First-principles data

zinc-blende ZnSe, Sb interstitial migration, +1 charge state by RPA+ on HSE06's orbitals (remark: this method missed its lab check) => migration barrier (in all three dimensions) 0.71 eV
wurtzite ZnO, Sn interstitial migration, +2 charge state by RPA+ on HSE06's orbitals (remark: this method missed its lab check) => migration barrier (within the (0 0 1) plane) 1.07 eV
BN (space group P63/mmc), O migration by the interstitial mechanism, hexagonal, charge -2 by r²SCAN => migration barrier (within the (0 0 1) plane) 0.25 eV
GeO2 (space group P3121), N migration by the interstitial mechanism, α-quartz, charge -1 by HSE => migration barrier (in all three dimensions) 1.88 eV
SiC, Cr migration by the interstitial mechanism, 3C, charge +1, unpaired electrons: 5 by CCSD(T) embedded in RPA+ (remark: The region's orbitals weren't clearly set apart from the rest in both structures, so the two regions may not be alike; this method missed its lab check) => migration barrier (in all three dimensions) 3.19 eV
diamond-cubic Si, B interstitial migration, -1 charge state by HSE => migration barrier (in all three dimensions) 0.69 eV
tetragonal rutile SnO2, O vacancy migration, ion charge: -2, path: the easiest by r²SCAN on a learned potential's paths => migration barrier 1.39 eV
monoclinic HfO2, As interstitial migration, +3 charge state by HSE => migration barrier (along [1 0 1]) 3.38 eV
β-V2O5, O vacancy migration, ion charge: -2, path: the easiest by r²SCAN+rVV10 on a learned potential's paths => migration barrier 0.92 eV
half-Heusler HfPdSn, Hf interstitial migration, path: the easiest by r²SCAN on a learned potential's paths => migration barrier 2.37 eV
ZnTe, Br migration by the interstitial mechanism, zinc-blende, charge +1 by HSE (remark: The final single points moved r2SCAN's barrier by -0.15 eV, so it depends on the k-points, or on which electronic state a run finds; this method missed its lab check) => migration barrier (in all three dimensions) 0.55 eV
wurtzite BeO, Fe interstitial migration, neutral, unpaired electrons: 2 by r²SCAN => migration barrier (within the (0 0 1) plane) 0.56 eV, upper bound on the migration barrier (in all three dimensions) 0.91 eV
monoclinic ZrO2, In interstitial migration, +1 charge state by r²SCAN (remark: this method missed its lab check) => migration barrier (within the (1 0 0) plane) 2.11 eV
anatase TiO2, vacancy-mediated N diffusion on the O sublattice, +1 charge state by RPA+ on HSE06's orbitals (remark: The lowest form's or the saddle's largest moves, in the smaller cell and then in HSE06, add up to over 0.8 Å, so HSE06's value is less sure; this method missed its lab check) => migration barrier (along [0 1 0]) 1.71 eV
rhombohedral LaAlO3, K interstitial migration, +1 charge state by HSE => migration barrier (in all three dimensions) 1.26 eV
C, B migration by the vacancy mechanism, diamond-cubic, on C's site, paired with a vacancy of C, charge -1, unpaired electrons: 2 by RPA+ on HSE06's orbitals (remark: The program warned of lost_moment; this method missed its lab check) => migration barrier (in all three dimensions) 4.25 eV
bulk 2H-WS2, Mo interstitial migration, neutral by HSE (remark: r2SCAN's barrier changed by -0.24 eV from the smaller supercell to the larger, so it may not be converged in the cell's size; In r2SCAN, at the lowest form or the saddle, the supercell's whole layers have slid past each other by 0.3 Å, which one atom in a real crystal can't cause, so the real barrier may differ) => migration barrier (within the (0 0 1) plane) 0.55 eV
Sr3SiO (space group Pnma), Sr migration by the interstitial mechanism, charge: 2, path: the easiest by HSE06 on a learned potential's paths => migration barrier 0.17 eV
zinc-blende GaP, Pd interstitial migration, neutral by CCSD(T) embedded in RPA+ (remark: The region's orbitals weren't clearly set apart from the rest in both structures, so the two regions may not be alike) => migration barrier (in all three dimensions) 0.58 eV
ottemannite Sn2S3 (space group Pnma), S vacancy migration, ion charge: -2, path: the easiest by r²SCAN+rVV10 on a learned potential's paths => migration barrier 0.81 eV
corundum Al2O3, vacancy-mediated Cl diffusion on the O sublattice, +1 charge state by RPA+ on HSE06's orbitals (remark: At the highest saddle the closed shell isn't the lowest electronic state; this method missed its lab check) => migration barrier (within the (0 0 1) plane) 5.15 eV
wurtzite GaN, Al interstitial migration, +3 charge state by CCSD(T) embedded in RPA+ (remark: this method missed its lab check) => migration barrier (within the (0 0 1) plane) 1.35 eV
LiMnFeF6 (space group P321), Li migration by the interstitial mechanism, charge: 1, path: the easiest by r²SCAN+U on a learned potential's paths => migration barrier 0.22 eV
ZrN (space group Fm-3m), As migration by the vacancy mechanism, rock-salt, on N's site, paired with a vacancy of N by r²SCAN => migration barrier (in all three dimensions) 3.61 eV, top of the highest hop in which the guest moves 3.61 eV
zinc-blende GaSb, Hf interstitial migration, +1 charge state, unpaired electrons: 3 by HSE (remark: If the spin changes on the way, to 1 unpaired electrons, the barrier in r2SCAN could be as low as 1.19 eV) => migration barrier (in all three dimensions) 1.68 eV
InGaAs2, Cl migration by the interstitial mechanism, ordered zinc-blende, charge +1 by CCSD(T) embedded in RPA+ (remark: The program warned of gap_may_close; not checked against measurements) => migration barrier (within the (0 0 1) plane) 1.20 eV
tetragonal ordered Hg0.5Cd0.5Te (space group P-4m2), Cd interstitial migration, ion charge: 2, path: the easiest by HSE06 on a learned potential's paths => migration barrier 0.57 eV
zinc-blende InP, vacancy-mediated Ga diffusion on the In sublattice, -3 charge state by CCSD(T) embedded in RPA+ (remark: The region's orbitals weren't clearly set apart from the rest in both structures, so the two regions may not be alike; this method missed its lab check) => migration barrier (in all three dimensions) 2.24 eV
Cu2O (space group Pn-3m), N migration by the interstitial mechanism, cuprite, charge -1 by r²SCAN (remark: At the lowest form the closed shell isn't the lowest electronic state; In HSE06 the form with 2 unpaired electrons is 0.26 eV lower, and its own barrier is 1.32 eV) => migration barrier (in all three dimensions) 1.20 eV
zinc-blende ZnS, Hf interstitial migration, +2 charge state by RPA+ on HSE06's orbitals (remark: this method missed its lab check) => migration barrier (in all three dimensions) 0.69 eV
YOF (space group R-3m), B migration by the vacancy mechanism, rhombohedral, on Y's site, paired with a vacancy of Y, charge -3 by r²SCAN (remark: The lowest form's or the saddle's largest moves, in the smaller cell and then in HSE06, add up to over 0.8 Å, so HSE06's value is less sure) => migration barrier (within the (0 0 1) plane) 2.90 eV, upper bound on the migration barrier (in all three dimensions) 3.89 eV
orthorhombic MgSiN2 (space group Pna21), Mg vacancy migration, ion charge: 2, path: the easiest by HSE06 on a learned potential's paths => migration barrier 0.58 eV